Calculated properties

Task: estimate the DFT-PBEsol result for Hf2Rh6C (No. 225).
Answer: formation energy -0.7 eV per atom

Q: What does hybrid DFT (HSE06) give for Al4NAs2Sb (No. 82)?
A: The formation energy is -0.5 eV per atom.

Task: estimate the hybrid DFT (HSE06) result for Ag4CuIn (P3m1) (remark: doubtful: it includes the strain energy of another functional's geometry).
Answer: formation energy 0.1 eV per atom

Q: What does DFT-PBEsol give for SbSeO (No. 139)?
A: The formation energy is -0.7 eV per atom.

Q: What does PET-MAD-S 1.6 (machine-learned potential) give for Mg4ZnS5 (R3m)?
A: The formation energy is -1.5 eV per atom.

Q: What does HSE06+D3(BJ) give for GaSnSe3 (No. 162) (remark: doubtful: it includes the strain energy of another functional's geometry)?
A: The formation energy is -0.4 eV per atom.

Q: What does PET-MAD-S 1.6 (machine-learned potential) give for PdGa2 (No. 140)?
A: The formation energy is -0.4 eV per atom.

Q: What does OFR2 give for HfIr7 (No. 225)?
A: The formation energy is -0.4 eV per atom.

Q: What does WC give for Nb2RhSi2 (No. 127) (remark: doubtful: it includes the strain energy of another functional's geometry)?
A: The formation energy is -0.7 eV per atom.

Q: What does PET-OMAD-S (machine-learned potential) give for SrPd2SnP (No. 107)?
A: The formation energy is -0.8 eV per atom.

Task: estimate the OFR2 result for WCoPt (No. 44).
Answer: formation energy -0.1 eV per atom

Q: What does PET-MAD-S 1.6 (machine-learned potential) give for SrFI (P4/nmm)?
A: The formation energy is -3.2 eV per atom.

Q: What does PET-OMat-S (machine-learned potential) give for CrFeCoSi (No. 216)?
A: The formation energy is -0.2 eV per atom.

Q: What does DFT (r2SCAN) give for LuHBr (No. 166) (remark: doubtful: it includes the strain energy of another functional's geometry)?
A: The formation energy is -1.4 eV per atom.

Task: estimate the AM05 result for Cs2Rb2NaAg3S4 (No. 42).
Answer: formation energy -0.7 eV per atom

Task: estimate the rSCAN result for SrSnTe2 (No. 166) (remark: doubtful: it includes the strain energy of another functional's geometry).
Answer: formation energy -1.1 eV per atom